formula; space group; system; theory; volume [Å³/atom]
AuCuAl2Se4; I-4; -; hybrid DFT (HSE06); 23.1
ZnV4C2P; P-6m2, hexagonal; -; DFT (PBEsol); 11.2
CdMgSe2; P4/mmm, tetragonal; -; WC; 21.9
MgZrIrGa; F-43m; -; vdW-DF; 17.4
cubic Al3Ti; -; -; HSE03; 15.5
In4ZnN4S; R3m, rhombohedral; -; DFT (PBEsol); 16.1
Cu2In2SnSb; P-4m2; -; hybrid DFT (HSE06); 22.1
InZrSc2; Pmmm, orthorhombic; -; MS-B86bl; 23.4
PtRuTi4Si4; C2/m, monoclinic; -; PET-MAD-S 1.6 (machine-learned potential); 14.8
BaCaCu2AsP; C2/m; -; MACE-MPA-0 (machine-learned potential); 21.9
AlGa4As3Sb2; R3m, rhombohedral; -; GAM; 27.3
GaAl2Zn6V3; C2/m, monoclinic; at 4 GPa; PET-OMAD-S (machine-learned potential); 13.2
Ge3Si5; R3m, rhombohedral; +0.8% uniaxial strain along [0001]; GFN1-xTB (tight binding); 22.9
BaPO3; Fm-3m; -; DFT (PBEsol); 11.7
SbTe5; P2/m, monoclinic; +2% biaxial strain in the (001) plane; DFT (PBEsol); 31.6
AlGa3PAs3; Pmm2, orthorhombic; +1% biaxial strain in the (001) plane; DFT (r2SCAN); 22.4